Simulation summary

[ωB97M-V//r2SCAN+rVV10] amorphous Si3N4 with F and NH surface densities of 4.3 and 4.3 nm⁻², respectively, reaction Ru(tmm)(CO)3 → Ru(tmm)(CO)2* + CO (Ru(tmm)(CO)3 = tricarbonyl(trimethylenemethane)ruthenium), 1.16 nm² cell (remark: not checked against measurements; its edge-sharing tetrahedra may be unusually reactive; one patch of a glass that a learned potential made; the slab has a lower form): reaction energy (from the separated reactants to the adsorbed products) = 0.27 eV, reaction energy (from the separated reactants to the separated products) = 0.45 eV, desorption energy of the gaseous product = 0.18 eV